Simulation summary

LDA gives Si substituting for Ge (site 3 of 5) in Ti4ZnGe7 [I-4m2] (14.3% Si) an electronic density of states near the Fermi level (within about 0.4 eV) of 0.397 states/eV per atom.
r2SCAN gives Ga4PtRu3 (10-10) [R-3m, #166] (slab thickness = 3.7 Å) a work function φ of 4.6 eV.